DFT results

B6P in R-3m; r2SCAN; formation energy -0.33 eV/atom [experiment: formation enthalpy -129.7 kJ/mol (298 K, from white phosphorus; uncertainty up to 25 kcal/mol; assumed Debye temperature used, vapour equilibrium)]
NaGe2VO6 in C2/c, double counting: following, kelvin: 600; PBEsol+DMFT at 600 K; magnetic ions' share of the states at the poorer edge of that gap 86 %